Computed values

formula & symmetry & method & result & experimental value \\
\hline
yttrium antimonide (Y$_3$Sb) & P4$_2$/n, #86 & r²SCAN & density 5.37 g/cm³; energy above competing phases 8 meV/atom; cohesive energy 4.45 eV/atom; states at Fermi level 0.75 per eV per atom & - \\
Fe-Al compound Fe$_3$Al$_2$ & Pmmm, #47 & r²SCAN & formation energy -0.16 eV per atom & - \\
Cu$_2$AgAsS$_4$ & I$\bar{4}$, #82 & an optimally tuned hybrid (PBE-based) & tuned share of exact exchange at short range 24.6 %; spread of the Wannier function that it's tuned on 2.09 Å² & - \\
hafnium nitride & P6$_3$/mmc, #194 & GGA-PBEsol & formation energy -1.85 eV per atom & HfN (B1, Fm-3m): formation enthalpy = -88.2 kcal/mol (298 K) \\